## Cl6 Cr1 W1 [P$\bar{6}$2m]
r2SCAN+U+rVV10 results
maximum magnetic moment on an individual atom: 2.68 μ_B
μ_0M_s: 0.00 T
FM stabilisation energy against the most favourable competing order: -176 meV per magnetic atom

## Mn2WMoO6 [P1]
r2SCAN+U results
maximum magnetic moment on an individual atom: 4.10 μ_B
μ_0M_s: 0.59 T
FM stabilisation energy against the most favourable competing order: -70.5 meV per magnetic atom

## Zr2Al [P-6m2]
r2SCAN results
maximum magnetic moment on an individual atom: 0.63 μ_B
μ_0M_s: 0.39 T
magnitude of the spin polarization at the Fermi level: 10 %
FM stabilisation energy against the most favourable competing order: 13.2 meV per magnetic atom

## Co1 Sb2 Ti4 Zr1 [I4/mcm]
r2SCAN results
maximum magnetic moment on an individual atom: 0.98 μ_B
μ_0M_s: 0.24 T
magnitude of the spin polarization at the Fermi level: 21 %
FM stabilisation energy against the most favourable competing order: 26.6 meV per magnetic atom

## Fe4 Li2 O7 [P2$_1$]
r2SCAN+U results
maximum magnetic moment on an individual atom: 3.69 μ_B
μ_0M_s: 0.00 T
FM stabilisation energy against the most favourable competing order: -285 meV per magnetic atom

## Ba2 Cu2 La2 O10 Si1 Zn1 [Aea2]
r2SCAN results
maximum magnetic moment on an individual atom: 0.53 μ_B
μ_0M_s: 0.00 T
FM stabilisation energy against the most favourable competing order: -121 meV per magnetic atom

## As1 K1 O5 Tc1 [P$\bar{1}$]
r2SCAN results
maximum magnetic moment on an individual atom: 1.41 μ_B
μ_0M_s: 0.00 T

## B2 Co1 Nb2 [P4/mbm]
r2SCAN results
maximum magnetic moment on an individual atom: 1.70 μ_B
μ_0M_s: 0.42 T
magnitude of the spin polarization at the Fermi level: 6 %
FM stabilisation energy against the most favourable competing order: 19 meV per magnetic atom

## MnCrTe2Br [Pnma]
r2SCAN+rVV10 results
maximum magnetic moment on an individual atom: 4.41 μ_B
μ_0M_s: 0.71 T
FM stabilisation energy against the most favourable competing order: 32 meV per magnetic atom

## tricobalt carbide [Pnma]
r2SCAN results
maximum magnetic moment on an individual atom: 1.38 μ_B
μ_0M_s: 1.27 T
magnitude of the spin polarization at the Fermi level: 60 %
FM stabilisation energy against the most favourable competing order: 43 meV per magnetic atom

## Cr1 Mn3 N1 [P4/mmm]
PBE results
maximum magnetic moment on an individual atom: 3.08 μ_B
μ_0M_s: 0.14 T
magnitude of the spin polarization at the Fermi level: 60 %

## NiHfTa2O8 [Cm]
PBE results
maximum magnetic moment on an individual atom: 1.54 μ_B
μ_0M_s: 0.00 T
FM stabilisation energy against the most favourable competing order: -1 meV per magnetic atom

## manganese(III) fluoride [P2$_1$/c]
r2SCAN+U results
maximum magnetic moment on an individual atom: 3.31 μ_B
μ_0M_s: 0.89 T
FM stabilisation energy against the most favourable competing order: 10.5 meV per magnetic atom
measured: MnF3 (monoclinic, C2/c): ordered moment 4 μB (for Mn, 4.2 K)

## Li3 Nb1 Ni4 O8 [C2/m]
r2SCAN+U results
maximum magnetic moment on an individual atom: 1.67 μ_B
μ_0M_s: 0.31 T
FM stabilisation energy against the most favourable competing order: -50 meV per magnetic atom

## Co1 P1 Ru1 [Pnma]
r2SCAN results
maximum magnetic moment on an individual atom: 1.78 μ_B
μ_0M_s: 0.61 T
magnitude of the spin polarization at the Fermi level: 48 %
FM stabilisation energy against the most favourable competing order: 58 meV per magnetic atom

## Fe6 Mn2 O11 [P1]
r2SCAN results
remark: the magnetic order is undecided
maximum magnetic moment on an individual atom: 3.72 μ_B
μ_0M_s: 0.02 T
magnitude of the spin polarization at the Fermi level: 4 %
FM stabilisation energy against the most favourable competing order: -170 meV per magnetic atom